compound  symmetry  theory  remark  result
Ag2GaAlO4  I-4  DFT-r2SCAN  -  E(VB) − E(VB−1) 0.07 eV
La2Ni  P-62m  DFT-r2SCAN  -  interband contribution to ε2 at 0.5 eV 74; interband contribution to ε2 at 0.75 eV 45; interband contribution to ε2 at 1 eV 40; interband contribution to ε2 at 1.25 eV 35; interband contribution to ε2 at 1.5 eV 27; interband contribution to ε2 at 2 eV 23
Mg2NiGe  P63/mmc  DFT-r2SCAN  -  ħω_p 4.71 eV; root mean square (RMS) electron velocity on the Fermi surface 6.08 ×10⁵ m/s; bulk resistivity × electron mean free path 15.4 ×10⁻¹⁶ Ω m²; minimum unscreened plasma frequency 3.22 eV; ħω_p (max) 5.30 eV; product of resistivity and electron mean free path along the most favourable axis 13.3 ×10⁻¹⁶ Ω m²
Rh3PtGa4  I4/mmm  DFT-r2SCAN  -  density of states at the Fermi energy 0.55 per eV per atom
V-Mo-Au compound V₃Mo₂Au  P4/mmm  DFT-r2SCAN  -  ΔHf -0.09 eV per atom
SbP₂O₆F₂  P3̄  r2SCAN+rVV10 shifted to the HSE06 gap  -  theoretical absorption onset relative to the band gap 0.09 eV; E_onset (direct absorption, α = 10/μm) 1.47 eV; direct optical absorption coefficient α at λ = 589 nm 0.00 per μm; ideal solar cell efficiency η (thickness L = 0.5 μm, direct absorption) 2.6 %
C4H12AlLi  P21/c  r2SCAN+rVV10  -  Al quadrupolar coupling magnitude 2.97 MHz; highest ν_NQR(Al) 0.861 MHz
Zr2IrPd  P21/m  DFT-r2SCAN  -  real part of the relative permittivity at 633 nm 1.9; imaginary permittivity ε″ at 633 nm 20
C₁₃H₁₃NO₃S  P1̄  DFT-HSE06  -  theoretical band gap 4.77 eV
La₃Sb₂Te  Immm  r2SCAN+rVV10  -  density of states at the Fermi energy 0.35 per eV per atom
TlIn(CO3)2  C2/c  DFT-r2SCAN  -  bulk modulus (K) 48.8 GPa
Sm3ReO8  P21/c  DFT-r2SCAN  -  Vzz at the Re nucleus 11.8 ×10²¹ V/m²; EFG asymmetry parameter η at the Re site 0.54; Re quadrupolar coupling magnitude 553 MHz; highest ν_NQR(Re) 158 MHz
Mg₂Rh₃Te (magnesium rhodium telluride)  P3̄m1  DFT-r2SCAN  -  minimum magnesium–rhodium bond distance d_min 2.67 Å; minimum rhodium–tellurium bond distance d_min 2.70 Å
Sr-Ag-Zn compound Sr₂AgZn₇  P4̄m2  DFT-r2SCAN  -  average volume per atom 20.4 A^3/atom
Ho-Pd-In compound HoPdIn  P6̄2m  DFT-r2SCAN  -  Vzz at the In nucleus -6.11 ×10²¹ V/m²; EFG asymmetry parameter η at the In site 0.52; In quadrupolar coupling magnitude 114 MHz; highest ν_NQR(In) 18.6 MHz
Ti-Pt-Be compound TiPt₅Be₄  P4/mmm  DFT-r2SCAN  -  D(EF) with spin-orbit interaction 0.21 per eV per atom; cohesive energy Ec including the spin-orbit interaction 5.38 eV per atom
K₂Hg₃Si₂S₈  C2  r2SCAN+rVV10  -  conduction-band effective mass along the [101] axis 0.30 m0; conduction-band effective mass along the [101̄] axis 0.51 m0; electron effective mass along the b axis 0.92 m0
SrInPuBr₆ (strontium indium plutonium bromide)  P3̄1c  DFT-HSE06  -  theoretical band gap 2.67 eV
Sc₃Fe₂Ge₃ (scandium iron germanide)  Cmcm  DFT-r2SCAN  metallic, and in good metals electrons carry most of the heat  bulk-to-shear modulus ratio 1.81; compressional wave velocity 5.59 km/s; shear wave velocity 3.15 km/s; mean sound velocity vm 3.51 km/s; Debye characteristic temperature 405 K; minimum lattice thermal conductivity 1.0 W/(m K)
RbLiS (rubidium lithium sulfide)  P4/nmm  DFT-r2SCAN  -  pressure derivative of the band gap 178 meV/GPa; theoretical ∂Eg/∂(ln V) -4.81 eV; theoretical V(∂Eg^dir/∂V) -5.15 eV; bulk modulus (K) 27.1 GPa
Mg2Cu3Si  P63/mmc  DFT-r2SCAN  -  average net Bader charge per Mg atom 1.59 e; average net Bader charge per Cu atom -0.77 e; average net Bader charge per Si atom -0.88 e
CaZnZr₂N₄ (calcium zinc zirconium nitride)  Cmcm  DFT-r2SCAN  -  ΔHf -1.40 eV per atom
Eu₂Nb₂O₇ (europium niobium oxide)  C2/m  DFT-HSE06  -  theoretical band gap 1.22 eV
Sr-Ni-Pt-Zn compound Sr₂NiPtZn₆  Fm3̄m  DFT-r2SCAN  -  minimum nickel–zinc bond distance d_min 2.28 Å; minimum platinum–zinc bond distance d_min 2.44 Å; minimum strontium–zinc bond distance d_min 3.34 Å